According to GGA-PBEsol, magnesium atoms randomly occupying titanium lattice sites in titanium disilicide (TiSi$_2$) (Fddd, no. 70) (6.2 defects per 100 lattice sites, i.e. 19% of the Ti sublattice) has a typical distance from Mg to the nearest Mg of 4.24 Å, a typical distance from Mg to the nearest Ti of 3.17 Å, a typical distance from Mg to the nearest Si of 2.61 Å, a typical distance from Ti to the nearest Ti of 3.19 Å, a typical distance from Ti to the nearest Si of 2.53 Å and a typical distance from Si to the nearest Si of 2.50 Å.